Simulation summary

At the r2SCAN level, a neutral aluminum monovacancy (site 3 of 3) in tetragonal intermetallic La2CoAl8 [P4/mmm] (calculated in a cell of 33 atoms) shows a density of states within about 0.4 eV of the Fermi energy of 0.386 states/eV per atom.

According to r2SCAN, orthorhombic intermetallic Y4Al5Zn [Amm2] has a density of states within about 0.4 eV of the Fermi energy of 0.636 states/eV per atom and a mixing enthalpy with respect to Cmcm Y2Al3 and Cmcm Y2Zn3 of -6.532 meV atom⁻¹.

According to LDA, L12 TaIr3 has a density of states within about 0.4 eV of the Fermi energy of 0.426 states/eV per atom.

According to r2SCAN, a lutetium-for-barium substitution (site 2 of 2) in 6H-barium ruthenate (sublattice concentration 1/6) has a density of states within about 0.4 eV of the Fermi energy of 0.630 states/eV per atom.

At the AM05 level, tetragonal intermetallic Zr5Fe2Pd [I4/mcm] shows a density of states within about 0.4 eV of the Fermi energy of 1.000 states/eV per atom.

According to LDA, neutral antisite barium on the magnesium sublattice in tetragonal barium strontium magnesium oxide Ba2SrMgO [P4/mmm] (calculated in a cell of 30 atoms) has a density of states within about 0.4 eV of the Fermi energy of 0.790 states/eV per atom.

According to r2SCAN, Zr substituting for Hf (3-fold site) in Hf8C4N [R-3m] (1 in 16) has a density of states within about 0.4 eV of the Fermi energy of 0.341 states/eV per atom.

At the HSE06 level, a neutral yttrium monovacancy (site 2 of 3) in triclinic Y5SiSe5 [P-1] (calculated in a cell of 33 atoms) shows a density of states within about 0.4 eV of the Fermi energy of 0.042 states/eV per atom.

At the r2SCAN+SOC level, a neutral titanium monovacancy (site 3 of 5) in trigonal WTi5C4Si2 [P3m1] (calculated in a cell of 48 atoms) shows a density of states within about 0.4 eV of the Fermi energy of 0.282 states/eV per atom.

According to r2SCAN, tetragonal lanthanum manganese rhodium antimonide La2MnRh3Sb4 [P-4m2] has a density of states within about 0.4 eV of the Fermi energy of 0.455 states/eV per atom, a spin polarization ratio near the Fermi energy of -2.18 % and a highest spin magnetic moment among all atomic sites of 4.072 μ_B.

At the HISS level, a lutetium-for-scandium substitution in tetragonal intermetallic Sc2HfRh9 [P4/mmm] (sublattice concentration 1/8) shows a density of states within about 0.4 eV of the Fermi energy of 0.549 states/eV per atom.

According to LDA, Cu substituting for Zr in AlB2-type ZrB2 [P6/mmm] (12.5% Cu) has a density of states within about 0.4 eV of the Fermi energy of 0.174 states/eV per atom.

According to r2SCAN, a neutral lanthanum monovacancy (site 1 of 3) in tetragonal intermetallic Ca3La5 [P4/mmm] (calculated in a cell of 32 atoms) has a density of states within about 0.4 eV of the Fermi energy of 1.350 states/eV per atom.

At the LDA level, a neutral interstitial boron atom in monoclinic titanium nickel silicide TiNiSi4 [C2/m] (calculated in a cell of 36 atoms) shows a density of states within about 0.4 eV of the Fermi energy of 0.350 states/eV per atom.

According to HSE06, a phosphorus-for-oxygen substitution in monoclinic yttrium indium oxide Y4In2O [P21/m] (sublattice concentration 1/4) has a density of states within about 0.4 eV of the Fermi energy of 0.465 states/eV per atom.

According to HSEsol, a neutral strontium monovacancy in tetragonal strontium aluminum silicide SrAl3Si [I4mm] (calculated in a cell of 45 atoms) has a density of states within about 0.4 eV of the Fermi energy of 0.284 states/eV per atom.

According to optB86b-vdW, an oxygen-for-nitrogen substitution (next to 6 Ta) in trigonal Ta2NbCN2 [P3m1] (sublattice concentration 1/8) has a density of states within about 0.4 eV of the Fermi energy of 0.359 states/eV per atom.

According to MS-PBEl, Sn substituting for Cr (12-fold site) in LaCrOSe2 [C2/m] (1 in 6) has a density of states within about 0.4 eV of the Fermi energy of 0.093 states/eV per atom, a spin polarization ratio near the Fermi energy of 9.07 %, a net spin magnetization integrated over the cell of 14.19 μ_B and a highest spin magnetic moment among all atomic sites of 3.003 μ_B.

At the PBEsol level, a neutral scandium monovacancy (next to 2 As, 3 P and 1 Sb) in monoclinic Sc6P3As2Sb [C2/m] (calculated in a cell of 36 atoms) (remark: doubtful: it relaxed to a cell whose proportions differ from the given one's by over 8%) shows a density of states within about 0.4 eV of the Fermi energy of 0.289 states/eV per atom.

According to rev-vdW-DF2, monoclinic ordered PtS1.5Te0.5 [Pm] has a density of states within about 0.4 eV of the Fermi energy of 0.258 states/eV per atom.

At the optB88-vdW level, trigonal Sn2Pt3S2Se8 [P3m1] shows a density of states within about 0.4 eV of the Fermi energy of 0.143 states/eV per atom.

According to BEEF-vdW, an yttrium-for-tantalum substitution (site 2 of 2) in 4H(b)-tantalum diselenide (sublattice concentration 1/12) has a density of states within about 0.4 eV of the Fermi energy of 0.536 states/eV per atom.

According to r2SCAN+D3(BJ), a neutral sulfur monovacancy (next to 1 Mo and 2 Nb) in orthorhombic niobium molybdenum vanadium sulfide Nb2MoVS8 [Pmm2] (calculated in a cell of 24 atoms) has a density of states within about 0.4 eV of the Fermi energy of 0.339 states/eV per atom, a spin polarization ratio near the Fermi energy of -28.24 %, a net spin magnetization integrated over the cell of 4.873 μ_B and a highest spin magnetic moment among all atomic sites of 1.226 μ_B.

At the r2SCAN+SOC level, TiVMo2N4 [P2/m] shows a density of states within about 0.4 eV of the Fermi energy of 0.414 states/eV per atom.